When 3C-SiC:Ga (F-43m, [Ga] = 1.8×10²¹ cm⁻³, 3.7% of C sites) (periodically repeated neutral dopants, lattice constants fixed at the undoped r2SCAN values, no SOC) is calculated with LAK on r2SCAN geometries (remark: not checked against measurements; the valence band edge is ill-defined), the calculated mean energy of the second-lowest minority-spin impurity band in the gap (above the valence band edge) is 1.43 eV, the calculated bottom of the second-lowest minority-spin impurity band in the gap (above the valence band edge) is 1.08 eV, the calculated top of the second-lowest minority-spin impurity band in the gap (above the valence band edge) is 1.81 eV, the filling of the second-lowest minority-spin impurity band in the gap is 54 %, the share on Ga of the second-lowest minority-spin impurity band in the gap is 31 % and the projection of the second-lowest minority-spin in-gap impurity band onto the atoms adjacent to Ga is 26 %.
When hafnium(IV) oxide (space group P2<sub>1</sub>/c, #14) (baddeleyite phase, a < b < c, β = 100°, equibiaxial tensile strain in the (001) plane, relaxed along the plane normal) is calculated with DFT (r2SCAN), the d(Hf–O) of the most stretched bond at biaxial strain ε = 5.7% is 2.433 Å and the d(Hf–O) of the most stretched bond at biaxial strain ε = 6% is 2.502 Å.
When a free-standing wurtzite (P6_3mc) ZnO(10-10) slab with 6 cation layers (both faces substituted, each with 2 × (NH instead of O) per 34 Å², 2×1 cell) is calculated with r2SCAN+rVV10 (remark: not checked against measurements), the d_1,2 (cation layers numbered from the surface, mean of both surfaces) is 2.721 Å, the d_2,3 (cation layers numbered from the surface, mean of both surfaces) is 2.784 Å and the d_3,4 (cation layers numbered from the surface, mean of both surfaces) is 2.788 Å.
We ran LAK + Boltzmann transport on L12 Ni3Si(111) with a flat, clean surface (primitive surface cell) (remark: the same calculation in r2SCAN missed its lab check on pure metals) and found that its diffuse scattering fraction 1 - p (0 for specular scattering) is 0.652, its resistivity increase due to surface scattering times film thickness, per surface, for thick films is 29.65 μΩ cm nm, its unrelaxed 1 − p, with p the Fuchs specularity parameter (0 for specular reflection) is 0.655 and its thickness-normalised excess resistivity Δρ·d for one surface of a thick film, 100% diffuse scattering is 45.50 μΩ cm nm.
We ran r2SCAN on r2SCAN+rVV10 geometries on a surface Co atom (bonded to H and 9 Co; level with the adsorbate-free surface's top heavy atom; one of 2 alike) beside reacted RuCp2 (split into C10H9Ru (on Co) and H (on Co)) on adsorbate-free Co(0001) (adsorption density 1.19 nm⁻²) (remark: other products may be lower) and found that its Q<sub>Bader</sub> of Co (ground state) is 0.07 e, its Bader atomic charge q(Co) in the core-hole final state, hole charge counted is -0.06 e, its ground-state spin moment localized on Co is 1.83 μ_B and its Co local magnetic moment (spin part, with core hole) is 0.48 μ_B.
We ran ωB97M-V//ωB97X-D3(BJ) on gaseous Ge(O)H2 (name: dihydridooxogermanium) (remark: not checked against measurements; the ion is at best metastable) and found that its adiabatic IP is 9.73 eV.
When the reaction of the HF<sub>2</sub>⁻ anion with Si(SiH<sub>3</sub>)<sub>2</sub>(OH)–GeH<sub>3</sub> (model compound for SiGe) that cleaves the Si–Ge linkage in water (3 additional explicit H₂O, etchant at 1 mol L⁻¹, associative reaction path) is calculated with ωB97M-V/SMD//B3LYP-D4 (remark: this method missed its lab check; in ωB97M-V/SMD it lies below a neighboring minimum, so is no barrier from that side), the Gibbs free energy of TS3 (H transfer) relative to the separated reactants at 25 °C is 34.4 kJ mol⁻¹.
When an In atom (bonded to 6 O; to 5 O without the defect; 3.74 Å from the defect) at an O vacancy (charge 0; the missing O was bonded to 3 In and 1 Zn; nearest metals Zn at 1.6 Å, In at 1.9 Å, In at 2.5 Å, In at 2.9 Å and In at 3.1 Å) in amorphous In-Ga-Zn oxide (In:Ga:Zn = 3:1:2) is calculated with DFT (r2SCAN) (remark: not checked against measurements; a learned potential made the glass; it may ionize in a larger cell; with the core hole its sign may differ), the initial-state In 1s binding energy relative to the average for indium in the defect-free film is 0.38 eV and the initial-state ΔBE(In 1s) vs. the same atom without the defect is 0.15 eV.
When an O atom (neighbours Ga at 1.95 Å (which has 6 O), In at 2.12 Å (5 O), Zn at 2.18 Å (5 O), In at 2.27 Å (5 O); 2.4 Å from the defect) at interstitial H (charge -1; as H on metal; nearest metals Zn at 1.8 Å, In at 1.8 Å, Ga at 2.5 Å, Ga at 3.1 Å and In at 3.2 Å) in non-crystalline In–Ga–Zn oxide with [In]:[Ga]:[Zn] = 2:2:1 is calculated with HSE06 on r2SCAN geometries (remark: such values missed their lab check; a learned potential made the glass; usually not the lowest form at this charge), the ¹⁷O quadrupole coupling C_Q (eQV_zz/h) is -3.02 MHz and the asymmetry parameter of the nuclear quadrupole interaction is 0.58.
When an N,N'-dimethylacetamidinate adlayer on the (0001) surface of ruthenium (1.02 nm² cell, Me-amd: N,N'-dimethylacetamidinate) is calculated with optB88-vdW//rev-vdW-DF2 (remark: not checked against measurements), the mean formation energy per adsorbate at 1.0 per nm², referenced to CH<sub>4</sub>(g), NH<sub>3</sub>(g) and H<sub>2</sub>(g) is 2.47 eV, the mean formation energy per adsorbate at 2.0 per nm², referenced to CH<sub>4</sub>(g), NH<sub>3</sub>(g) and H<sub>2</sub>(g) is 2.60 eV, the mean formation energy per adsorbate at 2.9 per nm², referenced to CH<sub>4</sub>(g), NH<sub>3</sub>(g) and H<sub>2</sub>(g) is 2.69 eV and the mean formation energy per adsorbate at 3.9 per nm², referenced to CH<sub>4</sub>(g), NH<sub>3</sub>(g) and H<sub>2</sub>(g) is 2.92 eV.
When the aqueous cleavage of the Si-O bond of SiF-O at a corner of the cage Si4O6, whose other corners bear H (a cluster model of SiO2) by HF2⁻ (second alternative to the lowest reaction path found, via an associative mechanism, 3 extra explicit waters, c(etchant) = 1 mol/L) is calculated with ωB97M-V/C-PCM//B3LYP-D4 (remark: this method missed its lab check), the largest free energy barrier at 25 °C measured from the reactants or any preceding minimum is 38.6 kJ mol⁻¹.
We ran r2SCAN on r2SCAN+rVV10 geometries on a surface O atom (bonded to Zn and Ga, and to C of the adsorbate; 0.5 Å below the adsorbate-free surface's top heavy atom) beside intact adsorbed C2H4 on amorphous InGaZnO4 with 6.9 OH per nm² (coverage 0.86 per nm²) (remark: one small patch, and a learned potential made the glass; the surface is metastable, as it has a lower form; a bond of the surface opens) and found that its Q<sub>Bader</sub> of O (ground state) is -1.20 e and its Bader atomic charge q(O) in the core-hole final state, hole charge counted is -0.73 e.
We ran PBE0-D3(BJ)//ωB97X-D3(BJ) on the gas-phase dissociative electron attachment e⁻ + SiF3(OSiH3) → SiF3⁻ + SiH3O (remark: not checked against measurements) and found that its thermodynamic threshold energy at 0 K is 3.61 eV.
When N<sub>2</sub>H<sub>4</sub> on hydroxylated rutile SnO<sub>2</sub> (110) with 4.7 on-top OH and 4.7 bridging OH groups per nm² (undissociated, 0.78 molecules/nm²) is calculated with r2SCAN+rVV10, the surface distortion energy is 0.19 eV, the deformation energy of the adsorbate is 0.01 eV, the interaction energy (E<sub>int</sub>) of the distorted fragments, adsorbate and surface is -0.89 eV, the nonlocal dispersion contribution to the adsorption energy is -0.17 eV, the change in zero-point energy upon adsorption is 0.08 eV and the highest harmonic wavenumber of the adsorbate is 3535 cm^-1.
When monolayer NbOCl<sub>2</sub> in the NbOI<sub>2</sub> structure (at +2% strain along the metal-oxygen chain axis with the other axis held, relaxed from a polar start) is calculated with HSE06 on r2SCAN+rVV10 geometries (remark: not checked against measurements), the 2D in-plane polarisation is 196 pC/m and the effective charge from the dipole moment per metal atom divided by its polar displacement is 8.9 e.
When the gas-phase reaction RuF → Ru + F is calculated with PBE0-D3(BJ) (remark: spin-orbit coupling is treated only roughly), the reactant Ru-F distance to the leaving group is 1.903 Å, the overall Wiberg-Mayer bond order between the leaving ligand and the rest of the complex is 0.70, the relaxed force constant (1/compliance constant) of the scissile bond is 284 N/m, the q<sub>Bader</sub>(leaving ligand) in the reactant is -0.67 e and the vertical electronic dissociation energy (unrelaxed fragments) is 395 kJ mol⁻¹.
We ran DFT (r2SCAN) on an O atom (bonded to 3 Ga at 1.88 to 1.90 Å) in Ga<sub>2</sub>O<sub>3</sub> with an amorphous structure (defect-free, melt-quenched sample 4) (remark: such values missed their lab check; a learned potential made the glass) and found that its ¹⁷O quadrupole coupling C_Q (eQV_zz/h) is 5.82 MHz and its asymmetry parameter of the nuclear quadrupole interaction is 0.15.
We ran HSE06 on r2SCAN+rVV10 geometries on Sc-doped wurtzite AlN with Sc on 16.7% of cation sites ((0001) film, +2% biaxial strain, Al<sub>40</sub>Sc<sub>8</sub>N<sub>48</sub> SQS cell, homogeneous polarization switching via the h-BN-like structure) (remark: not checked against measurements) and found that its energy barrier for polarization reversal is 193.2 meV per formula unit.
When the reaction Mo(cyclo[CCHCHCHCHCH])* → Mo* + cyclo[CCHCHCHCHCH]* on Mo(321) is calculated with rev-vdW-DF2 (remark: this method missed its lab check; the barrier may be far too high, as the path may not begin at the reactant's lowest pose), the energy barrier for the surface reaction from the adsorbed initial state is 1.35 eV.
When a pair of neutral N and Ir atoms in vacuum (lowest-energy electronic solution found, vs. two non-interacting atoms) is calculated with scalar-relativistic ωB97M-V (remark: not checked against measurements; lacks spin-orbit coupling, which matters here), the interatomic potential energy U(r) at r = 0.8 Å is 134.6 eV, the interatomic potential energy U(r) at r = 0.9 Å is 73.38 eV, the interatomic potential energy U(r) at r = 1 Å is 38.59 eV, the interatomic potential energy U(r) at r = 1.1 Å is 18.39 eV, the interatomic potential energy U(r) at r = 1.2 Å is 6.653 eV and the interatomic potential energy U(r) at r = 1.3 Å is 0.042 eV.
We ran scalar-relativistic r2SCAN on a pair of neutral Co and W atoms in vacuum (lowest electronic state found, positive when W carries the partial positive charge) and found that its dipole moment with the atoms 0.3 Å apart is -0.34 D, its dipole moment with the atoms 0.35 Å apart is 0.54 D, its dipole moment with the atoms 0.4 Å apart is -0.81 D, its dipole moment with the atoms 0.45 Å apart is -0.29 D, its dipole moment with the atoms 0.5 Å apart is -0.18 D and its dipole moment with the atoms 0.6 Å apart is 4.90 D.
We ran scalar-relativistic r2SCAN on a pair of neutral N and Ge atoms in vacuum (in the lowest electronic state located) and found that its highest occupied molecular orbital energy at a separation of 0.125 Å is -2.51 eV, its highest occupied molecular orbital energy at a separation of 0.15 Å is -2.46 eV, its highest occupied molecular orbital energy at a separation of 0.2 Å is -2.44 eV, its highest occupied molecular orbital energy at a separation of 0.25 Å is -1.73 eV, its highest occupied molecular orbital energy at a separation of 0.3 Å is -1.91 eV and its highest occupied molecular orbital energy at a separation of 0.35 Å is -2.18 eV.
When the 180° domain wall on the (110) plane in tetragonal PbTiO<sub>3</sub> (biaxially strained by +1% in the plane perpendicular to the polarization) is calculated with r2SCAN+rVV10 (remark: not checked against measurements), the calculated E<sub>g</sub> (of a single domain, on the supercell's k-mesh) is 2.03 eV, the calculated E<sub>g</sub> (with the walls, on the supercell's k-mesh) is 2.08 eV, the ΔE<sub>VBM</sub> relative to a single domain is -0.04 eV and the conduction band minimum relative to that of a single domain is 0.01 eV.
When bulk GaAs (F-43m) in which 3.12% of the gallium sites are occupied by silicon (impurity density 6.9×10²⁰ cm⁻³) (periodically repeated neutral dopants, lattice constants fixed at the undoped r2SCAN values, no SOC) is calculated with HSE06 on r2SCAN geometries (remark: this method missed its lab check), the calculated E<sub>g</sub>(doped) − E<sub>g</sub>(undoped), taken between host-like band edges is -0.077 eV.